Simulation summary

GaCaGe [P6_3/mmc, hexagonal] / r²SCAN / shear modulus μ: 39 GPa / elastic modulus: 94 GPa